According to r2SCAN+U, Cu16Cd7NiO32 in I-4 has a density of 6.70 g/cm^3 and a ΔE vs. competing phases of 24 meV per atom.